{"compound": "Ge2SSe2Te", "space_group": "P3m1, No. 156", "method": "r²SCAN+rVV10", "density [g/cm³]": 5.476, "mean distance to the nearest neighbour [Å]": 2.563, "lattice constant a [Å]": 3.590, "lattice constant c [Å]": 12.57, "mean distance from the Ge site to its first shell of neighbours [Å]": 2.520}
{"compound": "RbCaSbBr6", "space_group": "P312, No. 149", "method": "DFT-HSE06", "density [g/cm³]": 3.312, "mean distance to the nearest neighbour [Å]": 2.904, "lattice constant a [Å]": 7.433, "lattice constant c [Å]": 7.616, "mean distance from the Br site to its 2 nearest neighbours [Å]": 2.861}
{"compound": "CaLi4P2", "space_group": "R-3m, No. 166", "method": "DFT-r2SCAN", "density [g/cm³]": 1.859, "mean distance to the nearest neighbour [Å]": 2.563, "lattice constant a [Å]": 4.219, "lattice constant c [Å]": 22.57, "mean distance from the Li site to its first shell of neighbours [Å]": 2.643}
{"compound": "Mg2PAs3", "space_group": "Cmc2_1, No. 36", "method": "DFT-r2SCAN", "density [g/cm³]": 3.458, "mean distance to the nearest neighbour [Å]": 2.386, "lattice constant a [Å]": 12.44, "lattice constant b [Å]": 7.163, "lattice constant c [Å]": 6.563, "mean distance from the As site to its first shell of neighbours [Å]": 2.314}
{"compound": "Au3NbSeTe3", "space_group": "R3m", "method": "DFT-r2SCAN", "density [g/cm³]": 7.893, "mean distance to the nearest neighbour [Å]": 2.617, "lattice constant a [Å]": 8.706, "lattice constant c [Å]": 11.02, "mean distance from the Au site to its 6 nearest neighbours [Å]": 2.830}
{"compound": "In4AlGaP2Sb4", "space_group": "P1, No. 1", "method": "DFT-r2SCAN", "density [g/cm³]": 5.151, "mean distance to the nearest neighbour [Å]": 2.539, "lattice constant a [Å]": 7.552, "lattice constant b [Å]": 7.591, "lattice constant c [Å]": 7.596, "mean distance from Al to its 4 nearest neighbours [Å]": 2.597}
{"compound": "CdHg5Se2Te4", "space_group": "C2, No. 5", "method": "DFT-r2SCAN", "density [g/cm³]": 7.397, "mean distance to the nearest neighbour [Å]": 2.760, "lattice constant a [Å]": 6.451, "lattice constant b [Å]": 19.24, "lattice constant c [Å]": 6.451, "β of the conventional cell [°]": 90.02}
{"compound": "In3N2", "space_group": "R-3m, No. 166", "method": "r²SCAN+D3(BJ)", "density [g/cm³]": 8.204, "mean distance to the nearest neighbour [Å]": 2.354, "lattice constant a [Å]": 3.359, "lattice constant c [Å]": 23.15, "mean distance from the In site to its first shell of neighbours [Å]": 2.354}
{"compound": "LaSb2O4I", "space_group": "P4/mmm, No. 123", "method": "DFT-r2SCAN", "density [g/cm³]": 6.440, "mean distance to the nearest neighbour [Å]": 2.404, "lattice constant a [Å]": 3.910, "lattice constant c [Å]": 9.669, "mean distance from the Sb site to its 4 nearest neighbours [Å]": 2.190}
{"compound": "Mg6SiAl", "space_group": "P4/mmm, No. 123", "method": "DFT-r2SCAN", "density [g/cm³]": 2.099, "mean distance to the nearest neighbour [Å]": 3.018, "lattice constant a [Å]": 4.286, "lattice constant c [Å]": 8.654, "mean distance from the Si site to its 12 nearest neighbours [Å]": 3.020}
{"compound": "HfRePtSe6", "space_group": "P3m1, No. 156", "method": "r²SCAN+rVV10", "density [g/cm³]": 8.301, "mean distance to the nearest neighbour [Å]": 2.577, "lattice constant a [Å]": 3.702, "lattice constant c [Å]": 17.42, "mean distance from the Re site to its 6 nearest neighbours [Å]": 2.569}
{"compound": "Ga3BSb4", "space_group": "R3m", "method": "DFT-r2SCAN", "density [g/cm³]": 5.618, "mean distance to the nearest neighbour [Å]": 2.510, "lattice constant a [Å]": 4.187, "lattice constant c [Å]": 41.29, "mean distance from the Sb site to its first shell of neighbours [Å]": 2.565}
{"compound": "W4Ru", "space_group": "I4/mmm", "method": "DFT-r2SCAN", "density [g/cm³]": 17.87, "mean distance to the nearest neighbour [Å]": 2.706, "lattice constant a [Å]": 3.144, "lattice constant c [Å]": 15.72, "mean distance from the Ru site to its 14 nearest neighbours [Å]": 2.909}
{"compound": "InGa6P7", "space_group": "I-4m2, No. 119", "method": "DFT-r2SCAN", "density [g/cm³]": 4.239, "mean distance to the nearest neighbour [Å]": 2.378, "lattice constant a [Å]": 3.896, "lattice constant c [Å]": 38.70, "mean distance from the P site to its 4 nearest neighbours [Å]": 2.390}
{"compound": "Ba2AuSb", "space_group": "Fm-3m", "method": "DFT-r2SCAN", "remark": "doubtful: two programs disagree under PBEsol", "density [g/cm³]": 6.980}
{"compound": "CrB-type YSi", "space_group": "Cmcm", "method": "DFT-PBEsol", "density [g/cm³]": 4.612, "mean distance to the nearest neighbour [Å]": 2.703, "lattice constant a [Å]": 4.235, "lattice constant b [Å]": 10.46, "lattice constant c [Å]": 3.804, "mean distance from the Si site to its 2 nearest neighbours [Å]": 2.482, "observed": "density = 4.5 g/cm³ (Bf), a = 4.25, c = 3.83 Å (on the paper's own axes)"}
{"compound": "MnPtO3", "space_group": "R-3, No. 148", "method": "DFT-r2SCAN", "density [g/cm³]": 8.732, "mean distance to the nearest neighbour [Å]": 2.032, "lattice constant a [Å]": 5.274, "lattice constant c [Å]": 14.12, "mean distance from the Mn site to its 6 nearest neighbours [Å]": 2.188}
{"compound": "FeCo3S4", "space_group": "I-42m, No. 121", "method": "r²SCAN+D3(BJ)", "remark": "doubtful", "density [g/cm³]": 4.424, "mean distance to the nearest neighbour [Å]": 2.224, "lattice constant a [Å]": 5.175, "lattice constant c [Å]": 10.12, "mean distance from Fe to its 4 nearest neighbours [Å]": 2.219, "mean distance from Co to its 4 nearest neighbours [Å]": 2.233}
{"compound": "LiCuC2", "space_group": "P4/mmm, No. 123", "method": "DFT-r2SCAN", "density [g/cm³]": 2.867, "mean distance to the nearest neighbour [Å]": 1.690, "lattice constant a [Å]": 3.335, "lattice constant c [Å]": 4.920, "mean distance from the Li site to its 8 nearest neighbours [Å]": 2.439}
{"compound": "Li2InAlS2Se2", "space_group": "C2, No. 5", "method": "DFT-HSE06", "density [g/cm³]": 3.423, "mean distance to the nearest neighbour [Å]": 2.373, "lattice constant a [Å]": 8.166, "lattice constant b [Å]": 10.97, "lattice constant c [Å]": 5.725, "β of the conventional cell [°]": 134.4}
{"compound": "Hf3GeO8", "space_group": "Pmmm", "method": "DFT-HSE06", "density [g/cm³]": 8.613, "mean distance to the nearest neighbour [Å]": 2.011, "lattice constant a [Å]": 3.144, "lattice constant b [Å]": 6.677, "lattice constant c [Å]": 6.761, "mean distance from the Hf site to its 6 nearest neighbours [Å]": 2.071}
{"compound": "Ta4WRu3", "space_group": "P4/mmm, No. 123", "method": "DFT-r2SCAN", "density [g/cm³]": 15.71, "mean distance to the nearest neighbour [Å]": 2.732, "lattice constant a [Å]": 3.191, "lattice constant c [Å]": 12.57, "mean distance from the Ta site to its first shell of neighbours [Å]": 2.866}
{"compound": "BaSO3", "space_group": "P2_1/m, No. 11", "method": "DFT-r2SCAN", "density [g/cm³]": 4.410, "mean distance to the nearest neighbour [Å]": 1.786, "lattice constant a [Å]": 4.664, "lattice constant b [Å]": 5.500, "lattice constant c [Å]": 6.639, "β of the conventional cell [°]": 106.0, "observed": "density = 4.44 g/cm³"}
{"compound": "Mo2S2SeTe", "space_group": "P3m1, No. 156", "method": "r²SCAN+rVV10", "density [g/cm³]": 6.285, "mean distance to the nearest neighbour [Å]": 2.490, "lattice constant a [Å]": 3.302, "lattice constant c [Å]": 12.95, "mean distance from the Mo site to its 6 nearest neighbours [Å]": 2.533}